According to detailed balance with unit sticking on RPBE//rev-vdW-DF2, Rh(hfac)(CO)2 adsorbed on Rh(211) (hfac: hexafluoroacetylacetonate) (remark: the same calculation in rev-vdW-DF2 missed its lab check on binding energies) has a lg(k_des/s⁻¹) at T = 200 °C of 3.4, a lg(k_des/s⁻¹) at T = 300 °C of 5.9 and a lg(k_des/s⁻¹) at T = 400 °C of 7.7.

At the r2SCAN meta-GGA level, an O atom (bonded to 4 In; to 3 In without the defect; 3.94 Å from the defect) at an O vacancy holding one H (charge +1; as H on metal; the missing O was bonded to 4 In; nearest metals In at 2.1 Å, In at 2.2 Å, In at 2.3 Å, In at 3.0 Å and Ga at 3.3 Å) in a-In-Ga-O (cation ratio In:Ga = 3:1) (remark: such values missed their lab check; a learned potential made the glass) shows a C_Q(¹⁷O) of 3.23 MHz and a η (EFG) of 0.45.

According to transition-state theory on HSE06-D3(BJ)//r2SCAN+rVV10, the reaction SiHCl3(g) → SiHCl2* + Cl* (dissociative adsorption; the two halves go to the two atoms of one dimer) at whichever two nearby dimer atoms give the lowest path (bare Ge and bare Ge) on clean 2×1 two-atomic-layer Ge film on Si(001) (2.36 nm² surface cell) (remark: r2SCAN+rVV10 missed its lab check on barriers) has a log10 of the surface reaction rate constant in s⁻¹, starting from the adsorbed state, at 800 °C of 9.8 and a log10 of the surface reaction rate constant in s⁻¹, starting from the adsorbed state, at 1000 °C of 10.1.

At the BEEF-vdW on rev-vdW-DF2 geometries level, an ordered monolayer of the phosphonic acid C12H27O3P (R-PO(OH)2 → RPO3* + H2, R = dodecyl) on clean molybdenum (110) surface (molecules packed at 3.58 per nm², 1 to a cell) (remark: not checked against measurements) shows a monolayer formation energy per molecule from the uncoated substrate and the vapor (negative values favorable) of -3.75 eV and a bare-surface work function Φ0 of 4.79 eV.

At the a collision-limit estimate on ωB97M(2)//PBE0-D3(BJ) level, the gas-phase reaction Al(thd)3 → Al(thd)2 + thd (thd: 2,2,6,6-tetramethyl-3,5-heptanedionato) (remark: not checked against measurements; the program warned about an electronic state) shows a log₁₀ of the upper-bound high-pressure-limit rate coefficient in s⁻¹ at 200 °C of -32.8, a log₁₀ of the upper-bound high-pressure-limit rate coefficient in s⁻¹ at 300 °C of -23.2 and a log₁₀ of the upper-bound high-pressure-limit rate coefficient in s⁻¹ at 400 °C of -16.4.

At the PBEsol on r2SCAN geometries level, the recoil ejection of F from the surface of Si(100)-(2×1) surface with one OH and one H per dimer (all OH on one side of the dimer row) after substitution of F for OH at 3.4 sites/nm² (topmost F, bonded to 1 surface Si atom, initial velocity along the outward normal, 1.18 nm² supercell, T = 0 K) (remark: the same calculation in r2SCAN missed its lab check on differences between elements' cohesive energies) shows an energy to remove a neutral F atom to infinity without relaxation of 6.17 eV.

At the scalar-relativistic MP2 level, a pair of neutral Sc and Tl atoms in vacuum (lowest electronic state found, relative to the separated-atom limit) (remark: not checked against measurements; lacks spin-orbit coupling, which matters here) shows a pair interaction energy at an interatomic distance of 1.1 Å of 121.7 eV, a pair interaction energy at an interatomic distance of 1.2 Å of 82.44 eV, a pair interaction energy at an interatomic distance of 1.3 Å of 56.42 eV, a pair interaction energy at an interatomic distance of 1.4 Å of 38.86 eV, a pair interaction energy at an interatomic distance of 1.5 Å of 26.91 eV and a pair interaction energy at an interatomic distance of 1.6 Å of 18.46 eV.

At the r2SCAN+rVV10 level, GaMe3 adsorbed on fluorinated α-Al2O3(0001), with 15.3 bridging F per nm² (molecular adsorption, coverage 0.73 nm⁻²) (remark: not checked against measurements) shows an E_ads (negative for stable adsorption) of -0.40 eV.

At the RPBE + defect scattering theory level, the oxygen interstitial in Al2Ca [Fd-3m] (remark: not checked against measurements) shows a residual resistivity per atomic percent in the dilute limit of 11.3 μΩ cm per at.%.

At the transition-state theory on r2SCAN+rVV10 level, the reaction [CH3O]* + Ru(PhEt)(Et-chd) → [CH3O]Ru(PhEt)* + Et-chd (Ru(PhEt)(Et-chd) = (1-ethyl-1,4-cyclohexadiene)(ethylbenzene)ruthenium) at a full inhibitor layer of trimethoxy(propyl)silane (bound by Si(nPr)(OMe)3 → SiC5H13O2* + CH3O*; 1.7 per nm²) on clean TiN(100) surface (1.78 nm² supercell, gas pressure 10 Pa) (remark: not checked against measurements; a spectator ligand has slipped on or left its metal; from a constrained structure, not a true saddle; its electronic state is in doubt; the separated products may be too high; with estimated vibrations) shows a log₁₀ of the net reaction rate per surface site (s⁻¹) at 150 °C, side reactions ignored of -22.3, a log₁₀ of the net reaction rate per surface site (s⁻¹) at 250 °C, side reactions ignored of -18.3 and a log₁₀ of the net reaction rate per surface site (s⁻¹) at 350 °C, side reactions ignored of -15.6.

According to r2SCAN meta-GGA, C on O's site in a stack of amorphous HfO2 between Pt(111) electrodes (1.2 Å from the electrode's outer plane at interface 1, at a site bonded to 2 Hf + 1 Pt, 9.9×10¹³ per cm²) (remark: one site in one model; the defect moves or rebonds away from this site; includes another atom's leaving its site; includes a wider rearrangement of the stack; only its sign was checked against measurements) has a change in the barrier to electrons at the gate electrode (positive when the effective work function goes up) of 0.05 eV.

According to ωB97M-V//r2SCAN+rVV10, tricarbonyl(trimethylenemethane)ruthenium adsorbed on a full inhibitor layer of ethanol (bound by EtOH + OH* → C2H5O* + H2O; 5.9 per nm²), less one molecule per cell, on amorphous HfO2 with 6.7 OH per nm² (1.19 nm² cell) (remark: not checked against measurements; one patch of a glass that a learned potential made) has a molecular E_ads, negative for exothermic adsorption of -0.75 eV.

According to r2SCAN+rVV10, a surface Si atom (bonded to 4 Ni and Si, and to F of the adsorbate; 0.1 Å above the adsorbate-free surface's top heavy atom; one of 3 alike) beside reacted SF6 (split into F3S (on Ni) and 3 × F (on Si)) on pristine (010) facet of Pnma NiSi (smallest lattice constant b) (surface concentration Γ = 0.89 nm⁻²) (remark: the thin slab distorts; the surface is metastable, as it has a lower form; other products may be lower) has a shortest Si–Ni bond length of 2.27 angstrom, a length of the longest silicon–nickel bond of 2.42 angstrom, a Si-Si bond distance of 2.51 angstrom and a Si–F(ads) bond length of 1.61 angstrom.

At the r2SCAN on r2SCAN+rVV10 geometries level, an O atom (in a molecule with no bond to the surface; bonded to H and C; accepting 2 H bonds from O, donating an H bond to O) of intact adsorbed EtOH on OH-terminated α-cristobalite SiO2(101) bearing 4.9 single Si–OH groups per square nanometer (surface concentration Γ = 0.61 nm⁻²) shows an initial-state Bader charge of O (no core hole) of -1.21 e, a final-state Bader charge of O, including the core-hole charge of -0.75 e and a core-hole-induced increase in the adsorbate's Bader electron count (overestimates CT) of 0.13.

At the r2SCAN meta-GGA level, interstitial gallium diffusion in cubic yttrium(III) oxide [Ia-3] (path: the lowest for long-range travel, charge +1) (remark: a rival form or path lies close; not checked against measurements) shows a migration volume (positive if pressure raises the barrier) of 5.7 Å³, a biaxial strain sensitivity of the activation energy for migration, (001) plane, tension positive, signed minimum over orientations of -101 meV/%, a strain derivative of the migration barrier for biaxial strain in the (001) plane (tensile positive), maximum over orientations of 15 meV/%, a lower limit over orientations of the slope of hopping barrier versus tensile strain, uniaxial loading along [110] of -41 meV/% and a maximum strain derivative of the migration barrier over orientations, uniaxial stress along [110] (tensile strain positive) of 13 meV/%.

According to ωB97M-V//ωB97X-D3(BJ), the gas-phase reaction LuCl2⁻ → LuCl + Cl⁻ (remark: not checked against measurements) has a D(0 K) of 2.58 eV.

At the r2SCAN+rVV10 level, orthorhombic Pca2₁ ZrO2 with Ge on 6.25% of cation sites, the dopants ordered in consecutive neighbouring cation planes perpendicular to the polar phase's b axis (Zr30Ge2O64 cell at zero stress, coherent polarization reversal along the Pbcm pathway, O ions moving across the cation planes) (remark: not checked against measurements) shows a ferroelectric switching energy barrier of 180.3 meV per formula unit, a ΔE between final and initial polarization states, E_final − E_initial, with dopants kept on their original sites of 16.3 meV per formula unit and a Ps = ΔP/2 along the c axis of 75.9 μC/cm².

At the HSE06+D3(BJ)//r2SCAN+rVV10 level, one adsorbed Ni atom on the bare (10-10) surface of AlN (remark: the same calculation in r2SCAN+rVV10 missed its lab check on metal adatoms; functionals disagree on its spin) shows an energy of adsorption from the free atom (negative for stable adsorption) of -2.482 eV.

At the RPBE on rescaled r2SCAN geometries level, an unsupported (110) film with a thickness of 3.04 nm, made of NiAl (nickel monoaluminide) [Pm-3m] (15-layer slab at 300 K, current in the [001] direction) (remark: not checked against measurements) shows a width-normalised ballistic conductance for a chemical potential shift of -0.2 eV of 37.0 G₀/nm, a width-normalised ballistic conductance for a chemical potential shift of -0.1 eV of 36.2 G₀/nm, a width-normalised ballistic conductance for a chemical potential shift of +0.1 eV of 35.3 G₀/nm and a width-normalised ballistic conductance for a chemical potential shift of +0.2 eV of 34.7 G₀/nm.

According to PBEsol on HSE06 geometries, a pair made of a germanium-for-silicon substitution and a carbon vacancy defect in 4H-carborundum (4H polytype, charge +1, spin 1/2, on the hexagonal site of Si and the quasi-cubic site of C, about Cs symmetry, nucleus: Si with 3 C at 1.85 to 1.90 Å, with the most spin, mean of 2 alike) has a Voronoi spin population of the atom of 0.147 electrons.

At the LAK on r2SCAN geometries level, a Zn atom (bonded to 4 O; 3.36 Å from the defect) at interstitial H (charge -1; as H on metal; nearest metals Zn at 1.6 Å, Zn at 1.8 Å, Ga at 3.0 Å, Zn at 3.4 Å and Zn at 3.4 Å) in amorphous InGaZnO4 (cooled at 3 K/ps) (remark: such values missed their lab check; a learned potential made the glass; usually not the lowest form at this charge; includes a lasting rearrangement of the glass) shows a ⁶⁷Zn quadrupolar coupling constant C_Q of 25.3 MHz.

According to r2SCAN+rVV10//rev-vdW-DF2, CH4/t-MoSi2(112) (Si-terminated) (remark: the same calculation in rev-vdW-DF2 missed its lab check) has an adsorption energy (negative values indicate binding) of -0.14 eV.

At the r2SCAN+rVV10 level, atomic H adsorbed on bare bixbyite In2O3(111) (at an adsorbate coverage of 0.56 per square nanometre) (remark: a self-trapped state could be lower; the gap nearly closes, so it's sensitive to the cell and method) shows a Q_Bader(adsorbate), net of 0.58 e, an adsorbate-induced shift of the vacuum level of -0.54 eV and an adsorbate spin magnetic moment from Hirshfeld partitioning (absolute value) of 0.00 μB.

At the rev-vdW-DF2 level, adsorbed CN on Si-terminated TaSi2(10-12) (remark: the surface itself rearranges) shows a minimum bond length from adsorbed-species carbon to surface tantalum of 2.05 angstrom, a minimum bond length from adsorbed-species nitrogen to surface silicon of 1.86 angstrom, a minimum bond length from adsorbed-species nitrogen to surface tantalum of 2.43 angstrom and a C–N bond length in the adsorbate of 1.24 angstrom.

According to B2GP-PLYP-D3(BJ)//ωB97X-D3(BJ), the gas-phase dissociative ionization e⁻ + SMe → H2CS⁺ + H + 2 e⁻ (parent molecule: methanethiyl radical) (remark: not checked against measurements) has a thermochemical onset at 0 K of 11.45 eV.

According to optB88-vdW//rev-vdW-DF2, the reaction IrCl3* + Si(CH3)3* → IrCl2* + SiCl(CH3)3* on Ir(111) (remark: this method puts whole depositions too far uphill; a bond is so stretched that an adsorbate may be little more than its pieces) has a reaction energy for separately adsorbed reactants and products of 0.36 eV.

At the r2SCAN-D4//ωB97X-D3(BJ) level, gaseous SiEt (name: ethylsilicon) (remark: this method's mean absolute error is over its lab check's limit) shows an electron affinity (adiabatic) of 1.07 eV.

At the ωB97M-V//ωB97X-D3(BJ) level, the gas-phase dissociative ionization e⁻ + AlMe2(NMe3) → AlMe2⁺ + NMe3 + 2 e⁻ (remark: not checked against measurements) shows a thermochemical onset at 0 K of 6.95 eV.

According to r2SCAN meta-GGA, an O atom (bonded to 2 Ga and 1 Zn at 1.82 to 1.94 Å) in a-InGaZnO (In:Ga:Zn = 1:3:2) (quenched sample no. 1, free of defects) (remark: such values missed their lab check; a learned potential made the glass) has a C_Q(¹⁷O) of 4.38 MHz and a η (EFG) of 0.11.

At the r2SCAN meta-GGA level, an unsupported (10-10) film with a thickness of 0.84 nm, made of MoP (molybdenum monophosphide) [P-6m2] (thickness: 6 atomic layers, non-equivalent faces, top termination: P, top-side adsorbate: F (ordered, 9.7 atoms/nm²), T = 300 K, J ∥ [0001], projection: atomic spheres) shows a G_ads/G_total (ballistic, adsorbed F) of 1.0 %, a G_layer/G_total (ballistic, layer 1 from the top, P) of 1.5 %, a G_layer/G_total (ballistic, layer 2 from the top, Mo) of 37.7 %, a G_layer/G_total (ballistic, layer 3 from the top, P) of 2.2 %, a G_layer/G_total (ballistic, layer 4 from the top, Mo) of 15.5 % and a G_layer/G_total (ballistic, layer 5 from the top, P) of 2.1 %.

At the harmonic transition-state theory on rev-vdW-DF2 level, the reaction Ru(EtCp)(dmpd)* + O* → Ru(dmpd)* + cyclo[C(CH2CH3)(O)CHCHCHCH]* on Ru(0001) precovered with 7.5 O per nm² (1.59 nm² cell, dmpd: 2,4-dimethylpentadienyl) (remark: this method missed its lab check on clean surfaces' barriers; the path may rise further; only an estimate, as no saddle converged; may be too fast, as any rise to the separated fragments isn't counted) shows a base-10 logarithm of the per-site forward rate constant in s⁻¹ at 200 °C and unit coverages of -12.7, a base-10 logarithm of the per-site forward rate constant in s⁻¹ at 300 °C and unit coverages of -8.0 and a base-10 logarithm of the per-site forward rate constant in s⁻¹ at 400 °C and unit coverages of -4.8.

At the harmonic transition-state theory on r2SCAN+rVV10//rev-vdW-DF2 level, the reaction Al(CH3)3Cl* + WOCl3* → Al(CH3)2Cl* + WO(CH3)Cl3* on W(110) (remark: the same calculation in rev-vdW-DF2 missed its lab check on barriers; the barrier may be far too high, as the path may not begin at the reactant's lowest pose; only an estimate, as no saddle converged; further bonds break past the saddle) shows a log10 of the backward rate constant in site⁻¹ s⁻¹ at 300 °C and unit coverages of -8.5.